near-interfacial V_O defect with one H atom added, a-HfO2 on a-In3GaZn2O8, z = 0.5 Å into amorphous In3GaZn2O8, with z = 0 at interface 2 by DFT-r2SCAN (remark: one site in one model; one charge is only metastable; the glass itself may hold the carrier; the passivant doesn't stay bonded at the defect; includes a wider rearrangement of the stack; the same calculation in HSE06 missed its lab check) → transition level above valence band of amorphous In3GaZn2O8 (+3/+1) 1.85 eV
V_O+NH near the interface of amorphous Al2O3 on amorphous In3GaZn2O8, z = 0.4 Å into amorphous In3GaZn2O8, with z = 0 at interface 1 by HISS (remark: one site in one model; a metastable level in HSE06; the same calculation in HSE06 missed its lab check) → transition level above valence band of amorphous In3GaZn2O8 (+1/0) 1.39 eV